trigonal Ca<sub>6</sub>S<sub>2</sub>OCl<sub>6</sub> (P-31m) / DFT (LDA) (remark: doubtful: it includes the strain energy of another functional's geometry) / ΔE<sub>mix</sub> vs. P-3m1 Ca<sub>2</sub>SCl<sub>2</sub> and P-3m1 Ca<sub>2</sub>OCl<sub>2</sub>: 34.13 meV/atom